HSE06 ΔSCF on r2SCAN+rVV10 geometries run on (101) surface of α-cristobalite SiO2 with a single-silanol density of 4.9 nm⁻², surface O atom (bonded to H and Si, and to Al of the adsorbate; donating an H bond to O; level with the adsorbate-free surface's top heavy atom) beside intact adsorbed Al(iPr)3, 0.61 nm⁻² coverage (remark: its lab check passed, but had no case like this) finished: binding energy Eb of the oxygen 1s level with respect to the vacuum level of the surface without adsorbates (calibrated to one measured line) = 539.26 eV, O 1s relative binding energy (substrate line set to zero) = 1.31 eV
PBEsol ΔSCF on r2SCAN+rVV10 geometries run on hydroxylated m-HfO2(001) at a bridging OH coverage of 7.6 nm⁻², surface O atom (bonded to H and 2 Hf, and to Hf of the adsorbate; donating an H bond to O; 0.5 Å below the adsorbate-free surface's top heavy atom) beside intact adsorbed HfCl4, 0.95 nm⁻² coverage (remark: its lab check passed, but had no case like this; partly dissociated, with a bond stretched by over 18%) finished: binding energy Eb of the oxygen 1s level with respect to the vacuum level of the surface without adsorbates (calibrated to one measured line) = 536.65 eV, O 1s relative binding energy (substrate line set to zero) = 1.24 eV
PBEsol ΔSCF on r2SCAN+rVV10 geometries run on hydroxylated α-Al2O3(0001), with 15.3 bridging OH per nm², surface O atom (bonded to H and 2 Al, and to Ga of the adsorbate; donating 2 H bonds to O; 0.2 Å above the adsorbate-free surface's top heavy atom; one of 2 alike) beside reacted Ga2Cl6 (split into 2 × Cl3Ga (on O)), coverage 0.73 per nm² (remark: its lab check passed, but had no case like this; other products may be lower) finished: binding energy Eb of the oxygen 1s level with respect to the vacuum level of the surface without adsorbates (calibrated to one measured line) = 536.43 eV, O 1s relative binding energy (substrate line set to zero) = 2.09 eV